First-principles data

According to MEAM (force field), the (11-20) surface of Co3Cu in R-3m (6.1 Å film) has a surface energy of 2.0 J/m2.

According to DFT (r2SCAN), the (010) surface of TiMo in Pmmn, No. 59 (t_film = 4.4 Å) has a surface energy of 2.5 J/m2.

At the DFT (PBEsol) level, the (11-20) surface of FeCo2Ni4 in R3m, No. 160 (t_film = 6.1 Å) shows a surface energy of 2.7 J/m2.

According to vdW-DF, the (100) surface of La4Y4Sc in I4/mmm, No. 139 (t_film = 10.6 Å) has a surface energy of 1.1 J/m2.

According to hybrid DFT (HSE06), the (11-20) surface of CaLa2Ir in R-3m, No. 166 (t_film = 8.3 Å) (remark: doubtful: it includes the strain energy of another functional's geometry) has a surface energy of 0.8 J/m2.

According to DFT (LDA), the (100) surface of GdRuSi in P4/nmm (10.4 Å film) (remark: doubtful: it includes the strain energy of another functional's geometry) has a surface energy of 1.8 J/m2.

According to hybrid DFT (HSE06), the (100) surface of BaLaS2F in P4/nmm, No. 129 (t_film = 8.3 Å) has a surface energy of 0.6 J/m2.

At the rev-vdW-DF2 level, the (100) surface of ZrTi4Ir in C2/m (4.0 Å film) (remark: doubtful: it includes the strain energy of another functional's geometry) shows a surface energy of 2.4 J/m2.

At the DFT (r2SCAN) level, the (010) surface of SrPt2SnAs in P21/m (4.5 Å film) shows a surface energy of 0.7 J/m2.

At the r2SCAN+rVV10 level, the (10-11) surface of MgMn2F6 in R-3, No. 148 (t_film = 9.2 Å) shows a surface energy of 0.5 J/m2.

At the HISS+SOC level, the (001) surface of Lu2ZrO5 in Cmcm, No. 63 (t_film = 10.7 Å) (remark: doubtful: it includes the strain energy of another functional's geometry) shows a surface energy of 1.5 J/m2.

According to DFT (PBEsol), the (110) surface of thallium chloride in Fm-3m, No. 225 (t_film = 11.2 Å) has a surface energy of 0.2 J/m2.